CaNi₄Sn₂ (I4/mcm, tetragonal) by HSEsol => density of states within about 0.4 eV of the Fermi level 0.403 states/eV per atom
MgCu2Zn3O6 (P31m) by MVS => density of states within about 0.4 eV of the Fermi level 0.404 states/eV per atom, spin polarisation near the Fermi level -92.76 %, largest spin moment on one atom 0.625 μB